Simulation summary

SCAN+rVV10 run on Sr2Pd (I4/mcm, No. 140), (100) facet, slab thickness = 3.7 Å (remark: doubtful: it includes the strain energy of another functional's geometry) finished: specific surface energy = 0.65 J/m^2
GGA-PBEsol run on Fr5HF4 (I4/m, No. 87), (001) facet, slab thickness = 9.2 Å finished: specific surface energy = 0.11 J/m^2
GGA-PBEsol run on Hf2ZnC (Cmcm, No. 63), (001) facet, slab thickness = 6.7 Å finished: specific surface energy = 1.93 J/m^2
PET-OMat-S (machine-learned potential) run on Sc2PBi (P6_3/mmc, No. 194), (11-20) facet, slab thickness = 3.8 Å finished: specific surface energy = 0.77 J/m^2
r²SCAN run on HfTiN2 (P-3m1), (10-10) surface, 3.6 Å film finished: specific surface energy = 2.81 J/m^2
HSEsol run on Ca6ZnAl (I4/mmm, No. 139), (100) facet, slab thickness = 7.9 Å (remark: doubtful: it includes the strain energy of another functional's geometry) finished: specific surface energy = 0.61 J/m^2
GGA-PBEsol run on In2GaN3 (P-3m1, No. 164), (11-20) facet, slab thickness = 9.6 Å (remark: doubtful: the cells may differ in a second way, such as a distortion that only some of them made, so their differences needn't come from the stated change) finished: specific surface energy = 1.45 J/m^2
GGA-PBEsol run on Ba3Sc2Bi4 (C2/m, No. 12), (010) facet, slab thickness = 9.9 Å finished: specific surface energy = 0.68 J/m^2
optB88-vdW run on Sr2SbSnP (P2_1/m, No. 11), (010) facet, slab thickness = 13.2 Å (remark: doubtful: it includes the strain energy of another functional's geometry) finished: specific surface energy = 0.68 J/m^2
LDA run on Ag2Zn8Ga (C2/m), (100) surface, 20.1 Å film (remark: doubtful: it includes the strain energy of another functional's geometry) finished: specific surface energy = 1.36 J/m^2
r²SCAN run on YCoGe2 (Cmcm, No. 63), (001) facet, slab thickness = 8.2 Å (remark: doubtful: it includes the strain energy of another functional's geometry) finished: specific surface energy = 1.20 J/m^2
GGA-PBEsol run on AuInTe2 (P21), (100) surface, 6.8 Å film finished: specific surface energy = 0.09 J/m^2
AM05 run on Fe3Co4 (I4/mmm, No. 139), (001) facet, slab thickness = 9.8 Å (remark: doubtful: it includes the strain energy of another functional's geometry) finished: specific surface energy = 2.97 J/m^2
HSE run on LaY4Au5 (P4/mmm), (110) surface, 7.5 Å film (remark: doubtful: it includes the strain energy of another functional's geometry) finished: specific surface energy = 1.00 J/m^2
GGA-PBEsol run on Pd4AgO8 (C2/m, No. 12), (110) facet, slab thickness = 5.2 Å finished: specific surface energy = 0.98 J/m^2
optB88-vdW run on WTi3Mo2C6 (C2/m, No. 12), (100) facet, slab thickness = 13.7 Å (remark: doubtful: it includes the strain energy of another functional's geometry) finished: specific surface energy = 3.22 J/m^2
r²SCAN+rVV10 run on CdO (P6_3/mmc, No. 194), (0001) facet, slab thickness = 4.7 Å finished: specific surface energy = 0.77 J/m^2 [measured: CdO (Fm-3m): mean surface energy = 0.5 J/m² (rough surface enthalpy from heat of dissolution of powder, heat of solution calorimetry)]
r²SCAN run on Mg8Ga (I4/mmm, No. 139), (001) facet, slab thickness = 6.6 Å finished: specific surface energy = 0.80 J/m^2
r²SCAN+SOC run on CaHgSn (P6_3mc, No. 186), (10-10) facet, slab thickness = 16.6 Å (remark: doubtful: it includes the strain energy of another functional's geometry) finished: specific surface energy = 0.99 J/m^2
GGA-PBEsol run on TiMn2Sb (Fm-3m, No. 225), (110) facet, slab thickness = 8.5 Å (remark: doubtful) finished: specific surface energy = 1.92 J/m^2
r²SCAN+SOC run on MgAgCu (P4/nmm, No. 129), (001) facet, slab thickness = 10.0 Å finished: specific surface energy = 1.06 J/m^2
r²SCAN run on PtPd3 (I4/mmm), (100) surface, 5.8 Å film finished: specific surface energy = 1.82 J/m^2
PET-OMat-S (machine-learned potential) run on Sc4TiIn5 (P4/mmm), (101) surface, 9.3 Å film finished: specific surface energy = 1.14 J/m^2
EAM (force field) run on Ti2WNi (P4/mmm, No. 123), (110) facet, slab thickness = 10.9 Å finished: specific surface energy = 1.80 J/m^2
BEEF-vdW run on CuGaAl (P4/nmm), (100) surface, 22.4 Å film (remark: doubtful: it includes the strain energy of another functional's geometry) finished: specific surface energy = 1.08 J/m^2
SG4 run on LuLaO2 (R-3m), (11-20) surface, 8.4 Å film (remark: doubtful: it includes the strain energy of another functional's geometry) finished: specific surface energy = 1.51 J/m^2
r²SCAN run on TaMoN (R3m, No. 160), (11-20) facet, slab thickness = 7.4 Å finished: specific surface energy = 2.85 J/m^2
HSE run on RbPdF6 (R-3m, No. 166), (11-20) facet, slab thickness = 3.9 Å (remark: doubtful: it includes the strain energy of another functional's geometry) finished: specific surface energy = 0.05 J/m^2
HSE run on RbAu2PSe4 (I222, No. 23), (010) facet, slab thickness = 12.0 Å finished: specific surface energy = 0.07 J/m^2
LDA run on Zr2VN2 (C2/m, No. 12), (110) facet, slab thickness = 12.3 Å (remark: doubtful: it includes the strain energy of another functional's geometry) finished: specific surface energy = 3.14 J/m^2
MACE-MPA-0 (machine-learned potential) run on KLiZnO2 (C2/m, No. 12), (110) facet, slab thickness = 9.4 Å finished: specific surface energy = 0.81 J/m^2
WC run on Cu2ZrS3 (C2/m, No. 12), (110) facet, slab thickness = 10.9 Å (remark: doubtful: it includes the strain energy of another functional's geometry) finished: specific surface energy = 0.69 J/m^2